Computed values

[HSE06 ΔSCF on r2SCAN+rVV10 geometries] OH-terminated α-cristobalite SiO₂(101) bearing 4.9 single Si–OH groups per square nanometer, surface O atom (bonded to Si, and to Zr of the adsorbate; 0.1 Å below the adsorbate-free surface's top heavy atom) beside reacted Zr(NEtMe)4 (turned into C12H34N4Zr (with H2 from the slab, on O)), surface coverage 0.61 nm⁻² (remark: its lab check passed, but had no case like this; other products may be lower): EB(O 1s) (adsorbate-free surface E_vac = 0, calibrated to one experimental line) = 536.62 eV, ΔEB(O 1s) relative to the substrate line = -1.33 eV
[DFT (r2SCAN)] am-InGaZnO₄, O atom (bonded to 2 In and 1 Ga; 2.77 Å from the defect) at an O vacancy (charge +2; the missing O was bonded to 2 In and 1 Ga; nearest metals In at 2.3 Å, In at 2.5 Å, Ga at 3.0 Å, In at 3.2 Å and Ga at 3.4 Å) (remark: not checked against measurements; a learned potential made the glass; without the cell's charged background, about 0.2 eV higher per unit of positive charge; with the core hole its sign may differ): ΔEB(O 1s, initial state) with respect to the pristine-film O average = -0.34 eV, change in the atom's initial-state O 1s binding energy on introducing the defect = 0.05 eV